DFT results

NASICON-type sodium titanium phosphate, electrons in the conduction band by r²SCAN + spin-orbit coupling (remark: The electrons are so heavy that they may hop rather than move in bands, which the calculation assumes) → S (600 K, doping 1e+18 cm⁻³) -845 uV/K, S (600 K, doping 1e+19 cm⁻³) -647 uV/K, S (600 K, doping 1e+20 cm⁻³) -449 uV/K, S (600 K, doping 1e+21 cm⁻³) -254 uV/K